Crystal & Space group & System & Theory & Result \\
\hline
Bi2Se3 & - & sheet, +2% biaxial strain in its plane & PET-MAD-S 1.6 (machine-learned potential) & strain energy per atom 5.354 meV per atom; average in-plane stress (tensile positive) 1.360 N/m \\
MgZn5O6 & R3, No. 146 & (0001)-plane biaxial strain: +2%, cell clamped out of plane & MACE-MPA-0 (machine-learned potential) & strain energy per atom 8.637 meV per atom; mean in-plane stress σ_∥ (positive = tensile) 5.289 GPa \\
TiSiO4 & P2, No. 3 & +2.25% [010] uniaxial strain & DFT-PBEsol & strain energy per atom 0.860 meV per atom; uniaxial stress (+ tensile, − compressive) 0.929 GPa \\
WMoS3Se & P3m1, No. 156 & (0001) biaxial strain, ε = +1.6% & DFT (LDA) & strain energy per atom 7.433 meV per atom; mean in-plane stress σ_∥ (positive = tensile) 4.383 GPa \\
ZrTe5 & Cmcm & +2% uniaxial strain along [100] & PET-OMat-S+D3(BJ) (machine-learned potential) & strain energy per atom 1.956 meV per atom; uniaxial stress (+ tensile, − compressive) 1.025 GPa \\
TlInN2 & P3m1, No. 156 & (10-10) biaxial strain, ε = +2% & DFT-PBE & strain energy per atom 7.168 meV per atom; mean in-plane stress σ_∥ (positive = tensile) 3.213 GPa \\
antifluorite Na2Te & - & +1.6% [111] uniaxial strain & DFT-PBE & strain energy per atom 0.751 meV per atom; uniaxial stress (+ tensile, − compressive) 0.456 GPa \\
defect chalcopyrite HgGa2Se4 & I-4 & -1% biaxial strain in the (001) plane & PET-MAD-S 1.6 (machine-learned potential) & strain energy per atom 0.748 meV per atom; mean in-plane stress σ_∥ (positive = tensile) -0.460 GPa \\